- monoclinic Ca₂WO₅ in C2, CB electrons: HSE06+SOC 900 K Seebeck coefficient when doped to 1e+18 carriers per cubic centimeter -781 μV/K, 900 K Seebeck coefficient when doped to 1e+19 carriers per cubic centimeter -582 μV/K, 900 K Seebeck coefficient when doped to 1e+20 carriers per cubic centimeter -384 μV/K, 900 K Seebeck coefficient when doped to 1e+21 carriers per cubic centimeter -190 μV/K